monoclinic Sm$_{3}$Ru$_{2}$Ge$_{4}$ (C2/m, #12) by DFT (r2SCAN) => temperature coefficient of resistivity at 300 K 0.35 % per K, electrical resistivity at 77 K 12 micro-ohm cm, electrical resistivity ρ at 300 K of a 8 nm wire oriented along the most favourable of the three axes 77 micro-ohm cm, electronic mean free path λ at T = 300 K weighted by contribution to the current 3.9 nm, Drude scattering time τ at 300 K 9.5 fs, electron thermal conductivity k$_{e}$ at 300 K (WF law) 11 W m⁻¹ K⁻¹
hexagonal YTaB$_{4}$ (P6/mmm, #191) by PBEsol + spin-orbit coupling => temperature coefficient of resistivity at 300 K 0.50 % per K, electrical resistivity at 77 K 0.63 micro-ohm cm, electrical resistivity ρ at 300 K of a 8 nm wire oriented along the most favourable of the three axes 24 micro-ohm cm, electronic mean free path λ at T = 300 K weighted by contribution to the current 25 nm, Drude scattering time τ at 300 K 30 fs, electron thermal conductivity k$_{e}$ at 300 K (WF law) 86 W m⁻¹ K⁻¹
monoclinic Y$_{2}$Al$_{3}$Si$_{2}$ (C2/m, #12) by DFT (r2SCAN) => temperature coefficient of resistivity at 300 K 0.39 % per K, electrical resistivity at 77 K 1.6 micro-ohm cm, electrical resistivity ρ at 300 K of a 8 nm wire oriented along the most favourable of the three axes 39 micro-ohm cm, electronic mean free path λ at T = 300 K weighted by contribution to the current 14 nm, Drude scattering time τ at 300 K 17 fs, electron thermal conductivity k$_{e}$ at 300 K (WF law) 48 W m⁻¹ K⁻¹
tetragonal ThIrSi$_{3}$ (I4mm, #107) by PBEsol + spin-orbit coupling => temperature coefficient of resistivity at 300 K 0.38 % per K, electrical resistivity at 77 K 5.2 micro-ohm cm, electrical resistivity ρ at 300 K of a 8 nm wire oriented along the most favourable of the three axes 45 micro-ohm cm, electronic mean free path λ at T = 300 K weighted by contribution to the current 6.0 nm, Drude scattering time τ at 300 K 9.9 fs, electron thermal conductivity k$_{e}$ at 300 K (WF law) 20 W m⁻¹ K⁻¹